Calculations on an O atom (bonded to 2 In and 2 Zn; 2.89 Å from the defect) at interstitial H (charge -1; as a hydroxyl; nearest metals Zn at 2.1 Å, Zn at 2.4 Å, In at 2.7 Å, In at 2.8 Å and In at 2.9 Å) in amorphous indium zinc oxide with an atomic In:Zn ratio of 2:1 with HSE06 on r2SCAN geometries (remark: such values missed their lab check; a learned potential made the glass; it may ionize in a larger cell; metals trap two of the electrons, and in HSE06 such forms are almost never as stable as charge +1) yield a ¹⁷O QCC (C_Q) of -1.86 MHz.

Calculations on an O atom (bonded to 1 In and 2 Ga; 3.35 Å from the defect) at interstitial H (charge +1; as a hydroxyl; nearest metals Ga at 2.6 Å, In at 2.7 Å, In at 2.8 Å, In at 2.8 Å and Ga at 3.1 Å) in amorphous indium gallium oxide with an atomic In:Ga ratio of 2:1 with DFT (r2SCAN) (remark: such values missed their lab check; a learned potential made the glass) yield a ¹⁷O QCC (C_Q) of 6.09 MHz and an electric field gradient asymmetry parameter of 0.48.

With r2SCAN with semicore states, we obtain for an O atom (bonded to 2 In and 2 Ga at 1.89 to 2.32 Å) in amorphous indium gallium oxide with an atomic In:Ga ratio of 1:2 (defect-free, melt-quenched sample 6) (remark: such values missed their lab check; a learned potential made the glass) a ¹⁷O QCC (C_Q) of -2.96 MHz.

Calculations on an O atom (bonded to 2 In, 1 Ga and 1 Zn; to 2 In and 1 Ga without the defect; 3.61 Å from the defect) at an O vacancy holding one H (charge -1; as H on metal; the missing O was bonded to 3 In and 1 Zn; nearest metals In at 1.8 Å, In at 2.2 Å, Zn at 2.2 Å, In at 2.3 Å and Zn at 3.7 Å) in In-Ga-Zn oxide (amorphous, 2:1:2 metal atomic ratio) with HSE06 on r2SCAN geometries (remark: such values missed their lab check; a learned potential made the glass; it may ionize in a larger cell; metals trap two of the electrons, and in HSE06 such forms are almost never as stable as charge +1) yield a ¹⁷O QCC (C_Q) of 2.99 MHz.

With LAK on r2SCAN geometries, we obtain for an O atom (bonded to 3 In and 1 Ga; 3.49 Å from the defect) at an O vacancy (charge 0; the missing O was bonded to 3 Ga; nearest metals Ga at 1.5 Å, Ga at 1.6 Å, Ga at 2.4 Å, In at 3.4 Å and Ga at 3.4 Å) in amorphous In-Ga oxide (In:Ga = 1:1) (remark: such values missed their lab check; a learned potential made the glass) a ¹⁷O QCC (C_Q) of -2.21 MHz.

With LAK on r2SCAN geometries, we obtain for an O atom (bonded to 2 Ga and 1 Zn; 3.08 Å from the defect) at an O vacancy (charge 0; the missing O was bonded to 3 Ga; nearest metals Ga at 1.5 Å, Ga at 1.9 Å, Ga at 2.2 Å, Ga at 3.1 Å and Zn at 3.4 Å) in amorphous gallium zinc oxide with an atomic Ga:Zn ratio of 2:1 (remark: such values missed their lab check; a learned potential made the glass; includes a lasting rearrangement of the glass) a ¹⁷O QCC (C_Q) of 4.98 MHz.

Calculations on an O atom (bonded to 4 In; 2.79 Å from the defect) at an O vacancy with one H 2.6 Å away (charge -1; as H on metal; the missing O was bonded to 2 In and 2 Zn; the metals nearest to the vacant site are Zn at 1.6 Å, In at 1.9 Å, In at 2.1 Å, Zn at 2.5 Å and Zn at 3.5 Å) in In-Ga-Zn oxide (amorphous, 2:1:1 metal atomic ratio) with HSE06 on r2SCAN geometries (remark: such values missed their lab check; a learned potential made the glass; metals trap two of the electrons, and in HSE06 such forms are almost never as stable as charge +1) yield a ¹⁷O QCC (C_Q) of 2.34 MHz.

Calculations on an O atom (bonded to 4 In; 2.64 Å from the defect) at interstitial H (charge -1; as H on metal; nearest metals In at 1.8 Å, In at 2.3 Å, In at 2.5 Å, In at 3.1 Å and In at 3.1 Å) in amorphous indium zinc oxide with an atomic In:Zn ratio of 5:1 with DFT (r2SCAN) (remark: such values missed their lab check; a learned potential made the glass; usually not the lowest form at this charge; includes a lasting rearrangement of the glass; the sign means little, as η is near 1) yield a ¹⁷O QCC (C_Q) of 1.24 MHz and an electric field gradient asymmetry parameter of 0.90.

With LAK on r2SCAN geometries, we obtain for an O atom (bonded to 2 In and 2 Zn; 3.60 Å from the defect) at an O vacancy with one H 2.1 Å away (charge -1; as H on metal; the missing O was bonded to 2 In and 2 Zn; the metals nearest to the vacant site are Zn at 1.7 Å, In at 2.0 Å, Zn at 2.3 Å, In at 2.6 Å and Zn at 2.6 Å) in amorphous In-Zn oxide (In:Zn = 1:3) (remark: such values missed their lab check; a learned potential made the glass; it may ionize in a larger cell; metals trap two of the electrons, and in HSE06 such forms are almost never as stable as charge +1; the sign means little, as η is near 1) a ¹⁷O QCC (C_Q) of -2.33 MHz.

Calculations on an O atom (bonded to 1 In, 1 Ga and 1 Zn; to 2 In, 1 Ga and 1 Zn without the defect; 1.93 Å from the defect) at an O vacancy with one H 3.2 Å away (charge -1; as H on metal; the missing O was bonded to 2 In, 1 Ga and 1 Zn; the metals nearest to the vacant site are Ga at 1.5 Å, In at 1.9 Å, In at 2.1 Å, Ga at 3.7 Å and In at 3.8 Å) in In-Ga-Zn oxide (amorphous, 4:1:1 metal atomic ratio) with LAK on r2SCAN geometries (remark: such values missed their lab check; a learned potential made the glass; it may ionize in a larger cell; metals trap two of the electrons, and in HSE06 such forms are almost never as stable as charge +1; includes a lasting rearrangement of the glass) yield a ¹⁷O QCC (C_Q) of 5.40 MHz.

Calculations on an O atom (bonded to 2 Ga and 1 Zn; 3.46 Å from the defect) at interstitial H (charge -1; as a hydroxyl; nearest metals Zn at 2.3 Å, Zn at 2.4 Å, Ga at 2.5 Å, Ga at 2.6 Å and Zn at 2.7 Å) in In-Ga-Zn oxide (amorphous, 2:3:1 metal atomic ratio) with HSE06 on r2SCAN geometries (remark: such values missed their lab check; a learned potential made the glass; metals trap two of the electrons, and in HSE06 such forms are almost never as stable as charge +1) yield a ¹⁷O QCC (C_Q) of 6.33 MHz.

With DFT (r2SCAN), we obtain for an O atom (bonded to 3 In and 1 Zn; 1.61 Å from the defect) at interstitial H (charge -1; as a hydroxyl; nearest metals In at 2.3 Å, In at 2.5 Å, Zn at 2.5 Å, Zn at 2.6 Å and Zn at 2.7 Å) in In-Ga-Zn oxide (amorphous, 2:1:3 metal atomic ratio) (remark: such values missed their lab check; a learned potential made the glass; metals trap two of the electrons, and in HSE06 such forms are almost never as stable as charge +1; the sign means little, as η is near 1) a ¹⁷O QCC (C_Q) of -2.63 MHz and an electric field gradient asymmetry parameter of 0.97.

Calculations on an O atom (bonded to 1 Ga and 2 Zn; to 1 Ga and 3 Zn without the defect; 1.57 Å from the defect) at an O vacancy holding two H (charge +2; as one H on metal and a hydroxyl; the missing O was bonded to 2 Ga and 1 Zn; nearest metals Ga at 1.9 Å, Ga at 1.9 Å, Ga at 2.9 Å, Zn at 3.0 Å and Zn at 3.3 Å) in amorphous gallium zinc oxide with an atomic Ga:Zn ratio of 1:2 with DFT (r2SCAN) (remark: such values missed their lab check; a learned potential made the glass) yield a ¹⁷O QCC (C_Q) of 3.41 MHz and an electric field gradient asymmetry parameter of 0.40.

Calculations on an O atom (bonded to 4 Zn at 1.96 to 2.03 Å) (the 2nd highest in coupling of 3 such) in amorphous gallium zinc oxide with an atomic Ga:Zn ratio of 1:5 (defect-free, melt-quenched sample 7) with r2SCAN with semicore states (remark: such values missed their lab check; a learned potential made the glass) yield a ¹⁷O QCC (C_Q) of -2.30 MHz.

With LAK on r2SCAN geometries, we obtain for an O atom (bonded to 2 In and 1 Ga at 1.82 to 2.26 Å) in amorphous indium gallium oxide with an atomic In:Ga ratio of 3:1 (defect-free, melt-quenched sample 6) (remark: such values missed their lab check; a learned potential made the glass) a ¹⁷O QCC (C_Q) of 4.62 MHz.

Calculations on an O atom (bonded to 3 In and 1 Zn; 2.80 Å from the defect) at an O vacancy with one H 2.1 Å away (charge -1; as H on metal; the missing O was bonded to 3 In; the metals nearest to the vacant site are In at 1.8 Å, In at 2.1 Å, In at 2.5 Å, In at 3.7 Å and In at 3.7 Å) in In-Ga-Zn oxide (amorphous, 3:1:2 metal atomic ratio) with HSE06 on r2SCAN geometries (remark: such values missed their lab check; a learned potential made the glass; the structure isn't a minimum in HSE06; it may ionize in a larger cell; metals trap two of the electrons, and in HSE06 such forms are almost never as stable as charge +1) yield a ¹⁷O QCC (C_Q) of -2.13 MHz.

With r2SCAN with semicore states, we obtain for an O atom (bonded to 2 In and 1 Ga at 1.86 to 2.09 Å) in In-Ga-Zn oxide (amorphous, 1:1:2 metal atomic ratio) (defect-free, melt-quenched sample 8) (remark: such values missed their lab check; a learned potential made the glass) a ¹⁷O QCC (C_Q) of 5.53 MHz.

Calculations on an O atom (bonded to 3 Ga; 3.27 Å from the defect) at interstitial H (charge +1; as a hydroxyl; nearest metals Ga at 2.3 Å, Ga at 2.5 Å, Ga at 2.5 Å, Ga at 2.7 Å and Ga at 3.2 Å) in amorphous indium gallium oxide with an atomic In:Ga ratio of 1:5 with HSE06 on r2SCAN geometries (remark: such values missed their lab check; a learned potential made the glass) yield a ¹⁷O QCC (C_Q) of 3.29 MHz.

Calculations on an O atom (bonded to 1 In and 2 Ga; 3.09 Å from the defect) at interstitial H (charge +1; as a hydroxyl; nearest metals Ga at 2.4 Å, Zn at 2.7 Å, In at 2.7 Å, Ga at 2.8 Å and In at 3.2 Å) in In-Ga-Zn oxide (amorphous, 3:2:1 metal atomic ratio) with HSE06 on r2SCAN geometries (remark: such values missed their lab check; a learned potential made the glass) yield a ¹⁷O QCC (C_Q) of 5.73 MHz.

Calculations on an O atom (bonded to 3 In at 2.07 to 2.11 Å) in amorphous In-Ga-Zn oxide (In:Ga:Zn = 10:1:1) (defect-free, quenched sample 6) with r2SCAN with semicore states (remark: such values missed their lab check; a learned potential made the glass) yield a ¹⁷O QCC (C_Q) of 3.20 MHz.

With LAK on r2SCAN geometries, we obtain for an O atom (bonded to 1 In and 2 Ga; 3.27 Å from the defect) at an O vacancy with one H 2.8 Å away (charge -1; as H on metal; the missing O was bonded to 3 In and 1 Ga; the metals nearest to the vacant site are Ga at 1.4 Å, In at 2.0 Å, In at 2.5 Å, In at 3.6 Å and Ga at 3.9 Å) in In-Ga-Zn oxide (amorphous, 3:1:1 metal atomic ratio) (remark: such values missed their lab check; a learned potential made the glass; metals trap two of the electrons, and in HSE06 such forms are almost never as stable as charge +1) a ¹⁷O QCC (C_Q) of 5.71 MHz.

With LAK on r2SCAN geometries, we obtain for an O atom (bonded to 2 Ga and 1 Zn at 1.84 to 1.91 Å) in amorphous gallium zinc oxide with an atomic Ga:Zn ratio of 1:1 (defect-free, melt-quenched sample 3) (remark: such values missed their lab check; a learned potential made the glass) a ¹⁷O QCC (C_Q) of 5.53 MHz.

Calculations on an O atom (bonded to 2 Ga and 1 Zn at 1.88 to 2.00 Å) in amorphous gallium zinc oxide with an atomic Ga:Zn ratio of 5:1 (defect-free, melt-quenched sample 8) with r2SCAN with semicore states (remark: such values missed their lab check; a learned potential made the glass) yield a ¹⁷O QCC (C_Q) of 5.39 MHz.

Calculations on an O atom (bonded to 4 Zn at 1.93 to 2.04 Å) (the higher in coupling of 2 such) in In-Ga-Zn oxide (amorphous, 1:3:6 metal atomic ratio) (defect-free, melt-quenched sample 6) with r2SCAN with semicore states (remark: such values missed their lab check; a learned potential made the glass) yield a ¹⁷O QCC (C_Q) of 2.00 MHz.